Calculated properties

At the r2SCAN+rVV10 level, the band of the bend of OH bonded to Si (mixed with the motion of the slab's own bonds; Si-O stretch of OH bonded to Si; 2 modes per cell) at the reacting site before the step O-H* + SiH2I2 → O-SiH2I* + HI on α-cristobalite SiO2(101) with 4.9 single silanols per nm² (1.6 nm² cell) shows a contrib. of named motion to band of 54 %.

According to r2SCAN+rVV10, the band of the scissor of SiH2 bonded to Si (mixed with the scissor of SiH2 bonded to two Si; one mode per cell) at the reacting site after the step Si2H6(g) → Si2H5* + H* (at the two atoms of one dimer (bare Si and bare Si)) on clean Si(001)-2×1 (2.4 nm² cell) (remark: the product may have lower forms) has a contrib. of named motion to band of 70 %.